Simulation summary

Ba2Cu2F12Fe (P-1) / HSE06 / electronic permittivity 5.09 / refractive index 2.26 / birefringence 1.511 / reflectance below the gap 0.149 / electronic polarisability 31.1 Å³ per formula unit
Mg4VO5 (I4/m) / HSE06 / electronic permittivity 3.34 / refractive index 1.83 / birefringence 0.031 / reflectance below the gap 0.086 / electronic polarisability 9.94 Å³ per formula unit